DFT results

Formula  Symmetry  System  Theory  Result
rhombohedral In3AlPSb3  R3m  -  r²SCAN  electronic DOS in a window of about ±0.4 eV centered on the Fermi energy 0.051 states/eV per atom
rhombohedral In3Se2  R-3m  S_Se center, site fraction 1/14  PBEsol  electronic DOS in a window of about ±0.4 eV centered on the Fermi energy 0.291 states/eV per atom
rhombohedral TaSiC2  R3m  -  SOGGA  electronic DOS in a window of about ±0.4 eV centered on the Fermi energy 0.310 states/eV per atom
tetragonal ScTiO  P4/nmm  W_Ti center, site fraction 1/8  r²SCAN  electronic DOS in a window of about ±0.4 eV centered on the Fermi energy 0.707 states/eV per atom
Pu3Si2  P4/mbm  -  r²SCAN  electronic DOS in a window of about ±0.4 eV centered on the Fermi energy 1.647 states/eV per atom; spin polarization around the Fermi energy 72.72 %; largest local spin magnetic moment μ_spin 5.445 μ_B
monoclinic TaMoCuAl8  Cm  Cu_Al^{×} center (next to 8 Al, 1 Mo and 3 Ta), 33-atom simulation cell  HSE06  electronic DOS in a window of about ±0.4 eV centered on the Fermi energy 0.202 states/eV per atom
ScRh2Pt  P4/mmm  Hf substituting for Sc, 1 in 8  r²SCAN  electronic DOS in a window of about ±0.4 eV centered on the Fermi energy 0.799 states/eV per atom
orthorhombic Hf3Co2Cu2Au  Ama2  -  TM  electronic DOS in a window of about ±0.4 eV centered on the Fermi energy 0.705 states/eV per atom
Ca8As5P  I-4  neutral Ca vacancy (site 2 of 2), 28-atom cell  PBEsol  electronic DOS in a window of about ±0.4 eV centered on the Fermi energy 0.265 states/eV per atom
orthorhombic Sn4As3S  Cmmm  V_As^{×} center (site 2 of 2), 32-atom simulation cell  HSE06  electronic DOS in a window of about ±0.4 eV centered on the Fermi energy 0.329 states/eV per atom
ScNi2Al3  P63/mmc  Zn substituting for Ni, 1 in 16  PBEsol  electronic DOS in a window of about ±0.4 eV centered on the Fermi energy 0.424 states/eV per atom
tetragonal RhNi3Al4  P4/mmm  -  PBEsol  electronic DOS in a window of about ±0.4 eV centered on the Fermi energy 0.469 states/eV per atom